DFT results

compound & space group & system & functional & calculated smallest direct gap [eV] & energy relative to the unstrained cell [meV/atom] & mean in-plane stress, positive in tension [GPa] \\
\hline
In$_4$Al$_3$Sb$_7$ & R3m & +3% biaxial strain in the (0001) plane, other dimensions held & HSE06 & 0.510 & 20.49 & 3.146 \\